First-principles data

hydroxylated α-cristobalite SiO$_2$(101) (single silanols, 4.9 OH/nm²), Sb atom (in C4H9O2Sb; bonded to 2 O, and to O of the surface) of the adsorbed product of the step O-Sb(OEt)2* + H → O-Sb(OEt)(OCHMe)* + H2 (earlier: Sb(OEt)3 binds at O-H and loses OEt as EtOH), coverage 0.61 per nm² / HSE06 ΔSCF on r2SCAN+rVV10 geometries (remark: its lab check passed, but had no case like this; its calibration, in a metal, may not carry over; the product may have lower forms; less sure, as electrons probably drifted into a level that the hole pulls down) / BE(Sb 3d5/2) relative to E$_{vac}$ of the surface prior to adsorption (single-line experimental calibration) 536.25 eV
hydroxylated monoclinic HfO2(-111), with 2.3 terminal OH and 2.3 bridging OH per nm², Sb atom (in C4H12N2Sb; bonded to 2 N, and to O of the surface) of the adsorbed product of the step O-H* + Sb(NMe2)3 → O-Sb(NMe2)2* + HNMe2, coverage 0.76 per nm² / HSE06 ΔSCF on r2SCAN+rVV10 geometries (remark: its lab check passed, but had no case like this; its calibration, in a metal, may not carry over; the product may have lower forms; less sure, as electrons probably drifted into a level that the hole pulls down) / BE(Sb 3d5/2) relative to E$_{vac}$ of the surface prior to adsorption (single-line experimental calibration) 535.40 eV